DFT results

According to r2SCAN meta-GGA, W_Ti-doped cubic SrTiO3 (Pm-3m) at 3.7% Ti-site occupancy (6.2×10^20 cm^-3) (neutral dopants on a regular lattice, r2SCAN cell of the dopant-free crystal, SOC off) (remark: not checked against measurements) has a height of the Fermi level above the conduction band bottom for rigid-band doping of the pure crystal to the same free-electron density of 0.166 eV and a rigid-band density of states at the Fermi level of the undoped host at the same electron concentration of 1.5e+22 per eV per cm³.

At the r²SCAN+rVV10 level, one Sr atom on free-standing monolayer h-BN with a Stone-Wales defect (at the transition state for passing through) (remark: the atom heals the defect) shows a height relative to the layer mid-plane (negative below) of -0.17 Å, a QTAIM charge of Sr of 1.49 e, a Hirshfeld atomic spin moment, Sr of 0.00 Bohr magnetons, a net spin magnetization of 0.0 Bohr magnetons, a d_min(Sr–N) of 2.18 Å and a d_min(Sr–B) of 2.56 Å.

At the optB88-vdW//rev-vdW-DF2 level, the reaction Al(CH3)2Cl* → Al(CH3)Cl* + CH3* on Al/Co-terminated CoAl(110) precovered with 6.6 Cl per nm² (0.91 nm² cell) (remark: the same calculation in rev-vdW-DF2 missed its lab check on clean surfaces' barriers; an adsorbed state may be short-lived; the program warned about an electronic state; the layer rearranges into a higher form than its reference, and a lower one may exist) shows an Ea from the adsorbed reactant of 0.27 eV.

At the DFT (PBEsol) level, the polar Pca2₁ phase of ZrO2 doped with N on 3.12% of anion sites and compensated by vacancies on 1.56% of O sites ((001) film strained +2% biaxially, Zr32O61N2 model cell, O migrating across the cation planes during uniform switching via Pbcm) (remark: the same calculation in r2SCAN+rVV10 missed its lab check; real films switch at far lower fields) shows an intrinsic switching field from the maximum slope of the energy path, forward of 16.2 MV/cm and a backward intrinsic coercive field (maximum-slope estimate from the switching path) of 14.9 MV/cm.

According to r²SCAN on an unrelaxed geometry taken from a crystal, gaseous Fe(C8H18N3)2(tmeda) (C8H18N3 has SMILES CC(C)(C)N=N[N-]C(C)(C)C) (from the crystal with space group C2/c, 2 formula units per primitive cell) has an E(S = 1) − E(S = 2) of 78 kJ mol⁻¹ and an E(S = 0) − E(S = 2) of 132 kJ mol⁻¹.

At the DD-r²SCAN level, C_Si–Li_i in quartz (SiO2) (#154) (most stable geometry for each charge state) (remark: not checked against measurements) shows a donor level (+1/0) above Ev of 7.34 eV, a ∂(ε(+1/0) − E_VBM)/∂P of 184 meV/GPa and a ∂(E_CBM − ε(+1/0))/∂P of -55 meV/GPa.

At the ωB97M-V/SMD//B3LYP-D4 level, the first transition state in the aqueous cleavage of the Si-O bond of Si(OH)F2-OH by two HF (3 further explicit waters, etchant at 1 mol/L, its parts already together, associative path; at this point: Si-F forms and 2 H transfers) shows a bond order (Wiberg) of the Si–O linkage to the departing fragment of 0.76, an intrinsic atomic orbital partial charge on the central silicon atom of 2.02 e, a leaving O atom charge (IAO) of -0.90 e and a bond order (Wiberg) of the nascent Si–F bond of 0.21.

According to r2SCAN meta-GGA, Re_Ti in antiferrodistortive SrTiO3 (total magnetization (μB): 1 for q = +2, 2 for q = +1) (remark: depends on the cell's size; may include a distortion of the host itself; such values missed their lab check) has a PL band width W(0 K) for hole capture by the +1 state of 0.49 eV.

At the rev-vdW-DF2 level, the band of the wag of CH2 bonded to C and three Ru (one mode per cell) at the reacting site after the step ZnEt2 → ZnEt* + Et* on bare ruthenium (0001) substrate (cell area 1.0 nm²) (remark: such values missed their lab check in r2SCAN+rVV10; the product may have lower forms) shows a harmonic frequency of 1355 1/cm.

According to r²SCAN ΔSCF, F on O's site next to F on O's site in wurtzite BeO (P63mc) (charge -2, atom: F with 2 Be at 1.53 to 1.67 Å, part of the defect) (remark: such values missed their lab check, which had only other elements) has a ΔEB(F 1s) relative to F_O (q = +1) of -4.09 eV, a F 1s BE shift due to initial-state effects, relative to the F-on-O defect at q = +1 of -4.21 eV and a final-state relaxation contribution to the F 1s BE shift (reference: F on the O sublattice at charge +1) of 0.12 eV.

At the r²SCAN + one-dimensional multiphonon theory with HSE06 coupling level, Ga_Zn–V_Zn in wurtzite ZnO (total magnetization (μB): 2 for q = +1, 1 for q = 0) (remark: less sure for a partly filled level; one charge would lose its carrier to a band; from an extrapolated curve; other routes probably dominate; such values missed their lab check badly, and real capture can be far faster) shows a direct nonradiative multiphonon electron capture cross section at room temperature, initial charge state +1 of 4.6e-24 cm².

According to rev-vdW-DF2, adsorbed HCO on Ir(111) (cyclopentadienyl precoverage 1.9 nm⁻²) (surface cell area 1.61 nm²) (remark: this method missed its lab check on clean surfaces; the layer has a lower arrangement that the search missed; the clean surface's cell may differ in width) has a change in adsorbate binding energy from the clean surface (positive = weakened, negative = strengthened) of 0.11 eV.

According to harmonic transition-state theory on r²SCAN+rVV10//rev-vdW-DF2, the reaction Al(CH3)2ClF* → Al(CH3)ClF* + CH3* on Al-terminated D023-ZrAl3(110) (remark: the same calculation in rev-vdW-DF2 missed its lab check on barriers) has a log₁₀ of the forward rate constant kf (s⁻¹) at 200 °C of 1.9, a log₁₀ of the forward rate constant kf (s⁻¹) at 300 °C of 3.6, a log₁₀ of the forward rate constant kf (s⁻¹) at 400 °C of 4.7 and a log10 of the backward rate constant in site⁻¹ s⁻¹ at 300 °C and unit coverages of 1.6.

At the HSE06-D3(BJ)//r²SCAN+rVV10 level, the etch step (*C)2(*CH)CH + CF3(g) → (*C)2(*CH)C• + CHF3(g) (CF3• taking H) on (2×1)-reconstructed diamond(100), dimer atoms each terminated by one H (1.01 nm² surface cell) (remark: this method missed its lab check on barriers; semilocal DFT tends to lower or remove radicals' barriers) shows an Ea (from the adsorbed state) of 0.32 eV, a transition-state energy minus the sum of the isolated reactant energies of 0.18 eV, an energy barrier for the back reaction from the adsorbed product complex of 0.51 eV and an effective barrier (largest energy rise from an earlier to a later state along the pathway, including desorption) of 0.32 eV.

According to DD-r²SCAN, N on Si's site next to interstitial C in diamond cubic Si (Fd-3m) (net spin 1 μB at charge 0 and 0 μB at charge -1) has an acceptor ionization energy (0/−1) of 0.98 eV and an acceptor level (0/−1) below Ec of 0.17 eV.

At the HSE06 on r²SCAN+rVV10 geometries level, polar orthorhombic Pca2₁ Hf0.5Zr0.5O2 with Sr on an Hf site paired with a vacant O site at the 180° domain wall on (100) (tetragonal pattern inverted, polar layers in registry, alternating-layer cation order along c, q = 0, defect sites (0, 0, 0) and (0.25, -0.25, 0.25) in the nonpolar reference cell, 3-coordinate O site, 1 complex per 51 Å² of DW) (remark: not checked against measurements) shows an absolute domain-to-domain energy difference of the defect of 0.004 eV.